compound	symmetry	case	functional	hole effective mass (harmonic mean over directions) [mₑ]	energy difference ΔE with respect to the unstrained lattice [meV/atom]	average in-plane normal stress (+ tensile, − compressive) [GPa]
ZrS2	P21/c	-1.2% biaxial strain in the (001) plane	GFN1-xTB (tight binding)	0.718	1.992	-1.266